compound, space group, theory, result
NaCrP2Se6, No. 5, HSE06, computed layer band gap 2.11 eV
PdInBi, No. 63, r2SCAN+rVV10, computed layer band gap 0.00 eV
TeSe2O6, No. 146, r2SCAN+rVV10, computed layer band gap 2.12 eV; computed layer band gap with spin-orbit coupling 1.82 eV
Co(OH)2, C2/m, HSE06, computed layer band gap 2.86 eV
AuAsTe, No. 29, HSE06, computed layer band gap 1.62 eV
AuAlS2, Pccm, r2SCAN+rVV10, computed layer band gap 2.37 eV; computed layer least direct gap 2.44 eV; computed layer band gap with spin-orbit coupling 2.18 eV
InGeSe, R-3m, HSE06, computed layer band gap 1.53 eV
Ba3ZnIn, No. 63, r2SCAN+rVV10, computed layer band gap 0.00 eV
MnPO3F·2H2O, No. 2, r2SCAN+U+rVV10, computed layer band gap 4.13 eV; computed layer least direct gap 4.21 eV
ZnTeI, No. 12, r2SCAN+rVV10, computed layer band gap 1.70 eV; computed layer least direct gap 1.77 eV; computed layer band gap with spin-orbit coupling 1.64 eV
YPSe2S2, No. 2, HSE06, computed layer band gap 2.96 eV
YAsS4, P-1, HSE06, computed layer band gap 2.80 eV